Calculated properties

Formula & Symmetry & Theory & Result \\
\hline
ordered Ba0.75Sr0.25C2 & No. 5 & DFT-HSE06 & theoretical bandgap 3.43 eV \\
Pd2Au5Ni & No. 21 & DFT-r2SCAN & ΔEf -0.01 eV per atom \\